compound, symmetry, case, experiment, method, result
Co6O7, #12, -, -, r2SCAN+U+rVV10, total magnetic moment per atom 0.00 Bohr magnetons per atom
Be4PoSe3, #25, -, -, r2SCAN+rVV10, total magnetic moment per atom 0.00 Bohr magnetons per atom
SnPtNi, #194, -, -, r²SCAN, mean atomic volume 15.2 A^3/atom
W22V3Al15O96, #1, -, -, r²SCAN, mean atomic volume 15.3 A^3/atom
Ga4Pt5Y2, #58, -, -, r²SCAN, total magnetic moment per atom 0.00 Bohr magnetons per atom
Hf12Ba5N18, #162, -, -, r²SCAN, total magnetic moment per atom 0.00 Bohr magnetons per atom
Al9Fe2Ba, #191, H interstitial, -, r²SCAN, binding energy of an extra hydrogen atom to the host lattice 0.30 eV; relaxation volume of one H interstitial 1.7 Å^3; M_tot(host cell + one H atom) − M_tot(host cell) 0.00 μ_B
spinel Sn3N4, Fd-3m, -, "bulk modulus 149 GPa (γ, spinel, equation of state)", GGA-PBEsol, bulk modulus B_0 177 GPa
AmAlN2, #43, "neutral Al vacancy, Al-rich limit", -, r²SCAN, defect formation energy 5.38 eV
Ti2HfKN4, #11, (001) surface plane, -, r²SCAN, vacuum work function 2.56 eV
Hf2Sc3B4N3, #186, -, -, GGA-PBEsol, mean atomic volume 10.5 A^3/atom
AgSbO3, #216, -, -, r²SCAN, total magnetic moment per atom 0.00 Bohr magnetons per atom
Cu2SiO3, #36, -, -, r²SCAN, E_form -1.63 eV atom⁻¹
Ti11Zr2Hf2Cs8GeO35Te, #1, -, -, HSE, calculated band gap 3.77 eV
SnCd3, #59, -, -, r²SCAN, E_form 0.10 eV atom⁻¹
keatite (SiO2), #96, -, "SiO2 (phase not stated): formation enthalpy -910.9 kJ/mol, or -3.147 eV/atom (298 K)", r²SCAN, E_form -3.01 eV atom⁻¹
Ga3PtNi2, #65, "(010) surface plane, non-spin-polarized", -, r²SCAN, surface energy 1.55 J m⁻²
BaB5C2N2H3, Cm, -, -, HSE, mean atomic volume 10.2 A^3/atom
V2U3Li2O15, #141, -, -, r²SCAN, total magnetic moment per atom 0.00 Bohr magnetons per atom
Al17Sc3Ca46, #1, -, -, r²SCAN, mean atomic volume 31.9 A^3/atom
Ni2Sr2GeP, #39, "(010) surface plane, non-spin-polarized", -, r²SCAN, surface energy 0.71 J m⁻²
Al6Cd5O14, #36, -, -, r²SCAN, total magnetic moment per atom 0.00 Bohr magnetons per atom
2H-VS2, #194, -, -, r2SCAN+rVV10, calculated band gap 0.09 eV
Na8SiS6O24, #147, -, -, HSE, calculated direct gap E_g^dir 7.45 eV